DFT results

| Formula | Space group | System | Method | Remark | Result |
|---|---|---|---|---|---|
| CuScW2O8 | No. 13 | - | r2SCAN | - | net magnetic moment 0.0 μB/atom |
| Mg3Pt2Ga | No. 227 | - | r2SCAN | - | shear modulus 49 GPa; Young's modulus 128 GPa |
| MgRhIn4 | No. 140 | - | r2SCAN | - | computed band gap 0.0 eV |
| ScGaN2 | No. 26 | - | HSE06 | - | least vertical distance from the electrons' band to the next, near its edge, in HSE06, up to 5 eV 1.16 eV |
| Cd3Re(H2PO3)8·4H2O | No. 1 | - | r2SCAN | the magnetic order is undecided | largest atomic moment 0.55 μB; magnetisation 0.02 T; lead of parallel spins over the best other order 0.0 meV per magnetic atom |
| Cu7CdIn8Te16 | I-4 | - | HSEsol | - | formation energy -0.4 eV/atom |
| Sr2MgTeO6 | No. 12 | (111) surface | r²SCAN+rVV10 | - | surface energy 1.6 J/m2 |
| rocksalt BaO | No. 225 | spin-paired calculation | r2SCAN | - | volume 21 Å³/atom |